With transition-state theory on optB88-vdW//r2SCAN+rVV10 (no better than guessing on published processes), we obtain for the initial uptake of MoO2Cl2 after the inhibitor (diethylamino)trimethylsilane (100 Pa; a layer with a one-molecule gap in each cell wherever it stays) on clean Mo(110) vs. amorphous SiO2 with 4.1 OH/nm² (precursor at 10 Pa) (remark: r2SCAN+rVV10 missed its lab check on sticking probabilities; first steps on ideal surfaces, not a film's selectivity; one patch of a glass that a learned potential made; the slab has a lower form; this approach missed its lab check on selectivity; uptake on Mo(110) may be too high) a log10 of the relative uptake rate on Mo(110) versus SiO2 at 250 °C of 5.6.